DFT results

Task: estimate the RPBE//rev-vdW-DF2 result for the reaction Si3H8* + F* -> SiH3SiH2SiH2* + HF* on silicon-terminated NbSi2(10-12) precovered with 16.3 F/nm² (lateral cell area: 1.53 nm²) (remark: the layer has a lower arrangement that the search missed; the surface itself rearranges; the layer rearranges into a lower form than its reference; may include a further rebuilding of the surface; it binds differently on the clean surface; the clean surface's value is doubtful).
Answer: transition-state destabilization relative to the clean surface, both energies referenced to the gas (positive = less stable) 1.52 eV

Q: What does PBE0-D3(BJ) on r2SCAN+rVV10 geometries give for the reaction Al-O + HF → Al-F + H-O of one molecule with one Al-O bond in amorphous MgAl2O4 (at one 1.84 Å bond picked for a low transition state, with the attacked Al bonded to 5 O, and the leaving O to 2 Al and 1 Mg at angles of 94° and 141° to the bond) (remark: a learned potential made the glass; the attacked bond doesn't fully break)?
A: The calculated E_g(Γ) at the transition state is 6.01 eV and the calculated HOMO–LUMO gap of the product cell at Γ is 5.88 eV.